DFT results

At the DD-r²SCANH level, a neutral phosphorus vacancy defect (Vac_P) in RbPS₃ [No. 71] (40-atom cell) (remark: doubtful) shows a calculated width of the largest electronic gap close to EF of 2.469 eV.
At the r2SCAN level, a substitutional selenium impurity at the sulfur site (Se_S) (site 1 of 3) in hexagonal Ga₂S₃ (1 in 18) shows a calculated width of the largest electronic gap close to EF of 2.274 eV and a calculated occupied-unoccupied gap of 2.274 eV. Experimentally, undoped Ga2S3 (α) has a band gap of 3.42 eV (77 K, transmission and reflectivity).
At the HSE06 level, VTaO4 [P2/c] (remark: doubtful) shows a calculated width of the largest electronic gap close to EF of 2.553 eV.
At the DD-RSH-CAM level, Ba₃SeO₆ [No. 148] shows a calculated width of the largest electronic gap close to EF of 6.168 eV and a calculated occupied-unoccupied gap of 6.168 eV.